At the vdW-DF2 level, NH$_2$ on the bare gold (111) surface (adsorbed as the whole molecule, 0.86 per square nanometre) (remark: may include a relaxation of the slab itself; the real surface's reconstruction is left out) shows a shortest N-Au bond length between adsorbate and surface of 2.24 angstrom.